Computed values

HSE06 predicts that a neutral Rh monovacancy in orthorhombic CdPtRh2O6 (#65) (30-atom supercell, elemental reference states) (remark: doubtful: it includes the strain energy of another functional's geometry) has a defect formation enthalpy ΔHf of 6.5 eV.
r2SCAN+rVV10 gives a neutral Mn monovacancy in tetragonal MnRu2As (#123) (32-atom supercell, elemental reference states) a defect formation enthalpy ΔHf of 1.6 eV.